DFT results

| crystal | symmetry | theory | theoretical band gap [eV] |
|---|---|---|---|
| Ni5MgSc6 | #65 | r2SCAN | 0.00 |
| ZnSrB2O5 | #5 | HSE06 | 5.54 |
| Sn2Ni3CuS8 | #44 | r2SCAN | 0.00 |
| α-ZnP2O6 | C2/c | GW (G0W0@r²SCAN) | 8.58 |
| GaIn2Mg | #123 | r2SCAN | 0.00 |
| ZrHTeBr | R3m | HSE06 | 2.01 |
| NaCu2NpCl8 | P-1 | HSE06 | 0.89 |
| Bi2TlO4Cl | #123 | HSE06 | 2.35 |
| PuLi3Sb2 | #164 | r2SCAN | 0.00 |
| GaPd2CaSi | #129 | r2SCAN | 0.00 |
| GaSiAsS | P3m1 | HSE06 | 1.78 |
| PaPtNaSe3 | #63 | HSE06 | 1.21 |
| HfAg2F7 | #15 | HSE06 | 0.75 |
| Sn2Rb2CsF7 | #12 | r2SCAN | 3.61 |
| ZrVP2O8 | #12 | r²SCAN+U | 1.42 |
| C18H12N2O6 | #2 | HSE06 | 2.99 |
| Cs4GaCl5 | I4 | HSE06 | 4.80 |
| NiCs2F6 | #225 | r²SCAN+U | 2.96 |
| NpAlLaO6 | #163 | r2SCAN | 2.06 |
| GaPd5As | #123 | HSE06 | 0.00 |
| PaMnRa2O6 | #139 | HSE06 | 3.08 |
| UTl3Cl7 | #1 | HSE06 | 2.94 |
| Bi2AlK3 | #72 | HSE06 | 0.83 |
| CuLa3O6 | #10 | GW (G0W0@r²SCAN) | 2.50 |